With HSE06 hybrid DFT, we obtain for the (100) surface of Cs2MgCl4 [I4/mmm] (7.6 Å film) an IP of 6.4 eV. Calculations on an ultrathin sheet of Sn4ZrS10 with optB86b-vdW yield an IP of 6.8 eV. Calculations on the (11-20) surface of Cu2FeAlO4 [P-3m1] (7.0 Å film) with r2SCAN+rVV10 yield an IP of 4.8 eV. With r2SCAN+D3(BJ)-ATM, we obtain for the (11-20) face of α-USrO4 (film thickness 5.8 Å) an IP of 4.9 eV. Calculations on the (100) face of Na3H2I [No. 71] (film thickness 8.6 Å) with DFT (PBEsol) yield an IP of 4.8 eV. Calculations on the (100) surface of Cd2SnGeP4 [I-4] (14.5 Å film) with MS0 yield an IP of 5.2 eV. With HISS, we obtain for the (100) face of GaAgMg2Se4 [No. 121] (film thickness 8.9 Å) an IP of 6.8 eV. Calculations on an ultrathin sheet of ZrHfS2Se2 [No. 11] (layer number N = 1) with HSE06+D3 yield an IP of 6.5 eV. Calculations on the (110) face of AgNaC2 [No. 123] (film thickness 13.1 Å) with DFT (PBEsol) yield an IP of 5.2 eV. Calculations on the (100) face of Zn3Cd2S3Se2 [No. 44] (film thickness 6.0 Å) with HSE06 hybrid DFT yield an IP of 6.3 eV. With r2SCAN meta-GGA, we obtain for the (10-10) face of ZnCd5Se6 [No. 157] (film thickness 6.4 Å) an IP of 6.0 eV. Calculations on the (110) face of BaSiF6 [No. 225] (film thickness 9.0 Å) with r2SCAN meta-GGA yield an IP of 7.6 eV. Calculations on an ultrathin sheet of Sc2CF2 with DFT (PBEsol) yield an IP of 5.0 eV. With r2SCAN meta-GGA, we obtain for the (010) face of SnGeSeTe [No. 160] (film thickness 6.3 Å) an IP of 4.6 eV. Calculations on the (101) surface of NaAlPo2 [I4/mcm] (10.7 Å film) with mBEEF yield an IP of 5.1 eV. With r2SCAN+D3(BJ)-ATM, we obtain for the (001) face of ullmannite-type BiIrSe (film thickness 12.6 Å) an IP of 4.7 eV. Calculations on the (001) face of monoclinic ScNa3F6 (film thickness 16.2 Å) with DFT (PBEsol) yield an IP of 7.5 eV. Calculations on the (110) surface of rock-salt SrS [Fm-3m] (8.4 Å film) with DFT (PBEsol) yield an IP of 4.2 eV. With r2SCAN meta-GGA, we obtain for the (100) face of Sn3K2Te5 [No. 12] (film thickness 20.4 Å) an IP of 3.9 eV. With DFT-LDA, we obtain for the (110) face of ordered NaCl0.8Br0.2 [No. 12] (film thickness 15.1 Å) an IP of 6.6 eV. With r2SCAN+D3(BJ), we obtain for a sheet of HfTiS2Se2 [C2/m] (4 layers) an IP of 5.8 eV. With DFT-LDA, we obtain for the (001) face of MoRb2O2S2 [No. 15] (film thickness 8.4 Å) an IP of 5.9 eV. With rMGGAC, we obtain for a (010)-cut slab of TlF (approximately 9 Å thick) an IP of 5.4 eV. Calculations on a sheet of Pt3TeS4Se with DFT (PBEsol) (remark: doubtful) yield an IP of 5.5 eV. With HSE06 hybrid DFT, we obtain for the (10-11) face of Bi2Zn2Ba [No. 164] (film thickness 3.6 Å) an IP of 4.2 eV. Calculations on the (0001) face of SnMgP [No. 166] (film thickness 9.1 Å) with r2SCAN meta-GGA yield an IP of 3.3 eV. Calculations on the (11-20) surface of BaPbF6 [R-3] (3.7 Å film) with PBEsol+D3(BJ) yield an IP of 8.8 eV. With HSEsol, we obtain for the (101) face of Ruddlesden-Popper Fe2Sr3O6 (film thickness 3.7 Å) (remark: not the ground state; doubtful: this k-mesh is coarse for a metal) an IP of 5.5 eV. Calculations on the (001) face of CuMn2As2O8 [No. 2] (film thickness 6.2 Å) with DFT (PBEsol) yield an IP of 5.9 eV. Calculations on the (010) face of ordered Cd0.4Zn0.6S [No. 8] (film thickness 3.9 Å) with WC yield an IP of 6.1 eV. Calculations on the (100) face of Zn4BeS5 [No. 119] (film thickness 5.6 Å) with r2SCAN meta-GGA yield an IP of 6.2 eV. With HSE06 hybrid DFT, we obtain for the (010) surface of alpha-RuP4 [P21/c] (4.7 Å film) an IP of 5.8 eV.